Computed values

Compound & Case & Functional & Remark & Calculated mean energy of the second-lowest majority-spin W d level in the gap (above the valence band edge) [eV] & Calculated bottom of the second-lowest majority-spin W d level in the gap (above the valence band edge) [eV] & Calculated top of the second-lowest majority-spin W d level in the gap (above the valence band edge) [eV] & Filling of the second-lowest majority-spin W d level in the gap [%] & Share on W of the second-lowest majority-spin W d level in the gap [%] \\
\hline
β-Ga2O3:W (C2/m) with [W] = 1.6×10²¹ cm⁻³ (4.17% of the Ga sites) & charge-neutral periodic doping, site bonded to 6 oxygen atoms, cell fixed to the undoped r2SCAN lattice, dopant site symmetry m, no spin-orbit interaction & TASK on r²SCAN geometries & not checked against measurements & 3.91 & 3.86 & 3.95 & 100 & 79 \\